When a Zn atom (bonded to 4 O at 1.91 to 2.02 Å) in low-density amorphous InGaZnO4 (4.75 g/cm³) (undefected host, quenched structure no. 2) is calculated with LAK on r2SCAN geometries (remark: such values missed their lab check; a learned potential made the glass), the nuclear quadrupole coupling constant C_Q of ⁶⁷Zn is -21.0 MHz.